KGd(CO3)2 [C2/c] by r2SCAN+rVV10 (remark: the magnetic order is undecided) => largest atomic magnetic moment 6.87 μB, magnetization 0.00 T, energy by which FM order is favored over the best competing order 0.0 meV per magnetic atom